DFT results

At the r2SCAN+SOC level, a neutral Ag-on-In antisite in Ti2AgIn in No. 99 (cell size N_atoms = 32) shows an average DOS within approximately ±0.4 eV of the Fermi level of 0.764 states/eV per atom. According to WC, the (010) face of NiP in No. 61 (3.4-Å-thick slab) has an average DOS within approximately ±0.4 eV of the Fermi level of 0.503 states/eV per atom.